NbSc/SiO2 interface by r²SCAN with HSE06 band edges (remark: a learned potential made the glass; doubtful) → p-type barrier height 5.84 eV
GaN–Sc0.9Ca0.1O1.45 interface by r²SCAN with hybrid band edges (remark: a learned potential made the glass) → VBO (GaN − Sc0.9Ca0.1O1.45) 0.953 eV